Calculated properties

[ωB97X-D3(BJ)] transition state of the gas-phase abstraction Nb(N(CH3)2)5 + H → Nb(CH3NCH2)(N(CH3)2)4 + H2, S = 1/2 pathway: C-H distance (breaking bond) = 1.24 Å, C-H Mayer bond order (breaking bond) = 0.66, H-H distance (forming bond) = 1.11 Å, H-H Mayer bond order (forming bond) = 0.28
[ωB97X-D3(BJ)] transition state of the gas-phase abstraction Mo(PhEt)2 + CH3 → Mo(cyclo[C(CH2CH2)CHCHCHCHCH])(PhEt) + CH4, doublet path; PhEt: ethylbenzene: C-H distance (breaking bond) = 1.32 Å, C-H Mayer bond order (breaking bond) = 0.53, C-H distance (forming bond) = 1.37 Å, C-H Mayer bond order (forming bond) = 0.54